Computed values

Calculations on GaCo$_6$Mn$_5$ in Cmmm, #65 with r2SCAN yield a shear modulus of 121 GPa and a Young's modulus of 302 GPa.
With r2SCAN, we obtain for Fe$_6$Ge$_2$Si in P$\bar{6}$2m, #189 a largest atomic moment of 2.64 μB, a magnetisation of 1.40 T, a size of the spin polarisation at Fermi level of 52 % and a lead of parallel spins over the best other order of 50 meV per magnetic atom.
With HSE06, we obtain for kesterite SnZnAg$_2$Te$_4$ a net moment of 0.00 μB/atom.
With r2SCAN+U, we obtain for CuCsO$_2$ in Cmcm, #63 a bulk modulus of 35 GPa.
Calculations on the (10-12) surface of CaAl2Si2-type BaMg2As2 in P-3m1 with r2SCAN yield a surface energy of 0.68 J/m2.
Calculations on MoHoB$_4$ in Pbam, #55 with HSE06 (remark: 4f levels left out) yield a calculated band gap of 0.51 eV.
Calculations on the (103) surface of Be$_2$TeSe in I$\bar{4}$2d, #122 with r2SCAN yield a surface energy of 0.65 J/m2.
Calculations on the (110) surface of Th$_3$B$_2$C$_3$ in P2/m, #10 with r2SCAN yield a work function of 2.50 eV.
Calculations on HfTa2AlC2 in P63/mmc with r2SCAN yield a bulk modulus of 216 GPa.
Calculations on Al$_2$Cu$_9$Y$_3$ in Immm, #71 with r2SCAN yield an energy of formation of -0.28 eV/atom.
Calculations on Sc$_3$Te$_2$ in Pnma, #62 with r2SCAN yield a net moment of 0.00 μB/atom.
With r2SCAN+rVV10, we obtain for the (010) surface of GaInS$_3$ in Cmc2$_1$, #36 a surface energy of 0.14 J/m2.
With r2SCAN, we obtain for ScRb$_3$F$_6$ in Fm$\bar{3}$m, #225 a density of 3.48 g/cm³, an energy above competing phases of 30 meV/atom and a cohesive energy of 4.67 eV/atom.
With a photovoltaic cell's simulation (drift-diffusion, with HSE06's gap and AMSET on r2SCAN's bands), we obtain for Cd$_4$HgTe$_5$ in R3m, #160 a cell efficiency under the laser at 450 nm of 16.2 %, a fill factor under the laser at 450 nm of 76 %, a short-circuit current per watt under the laser at 450 nm of 356 mA/W and an open-circuit voltage under the laser at 450 nm of 0.60 V.
With PBEsol+DMFT at 600 K with a fixed double counting, paramagnetic, we obtain for Fe$_{13}$Mn$_3$ in Amm2, #38 a paramagnet's gap by DMFT of 0.0 eV, a largest instantaneous local moment along one axis by DMFT of 3.25 μB and a paramagnet's largest lasting local moment along one axis by DMFT of 2.88 μB.
With r2SCANh, we obtain for CuZnW2O8 in P1 a band gap by r2SCANh of 2.70 eV and an excess of the least direct gap over the band gap by r2SCANh of 0.10 eV.